DFT results

| Compound | Space group | System | Theory | Remark | Luminescence band width at 300 K for capture of a hole by the defect with charge +3 [eV] |
|---|---|---|---|---|---|
| corundum-type In2O3 | R-3c | C on O's site | r²SCAN with HSE06 band edges | further charges may be stable | 0.70 |